Simulation summary

formula	space group	method	average volume per atom [Å3/atom]
CaSiTeO6	P-6c2	r²SCAN	11.9
K2Ir8BeAl5Ge2	I4/mmm	r²SCAN	17.3
Li2AuSc2O4Cl	R-3m	r²SCAN	12.5
Gd3Mg2Si3O11N	I-4	r²SCAN	11.3
CoIr2Te3I3	P4_2/mmc	r²SCAN	29.0
Ba4La2Fe3GaO12F2	Pmma	r2SCAN+U	14.2
BaNd2S4	Pnma	r2SCAN+rVV10	26.7
NaBa4Lu3H6O6	I4/mmm	r²SCAN	16.2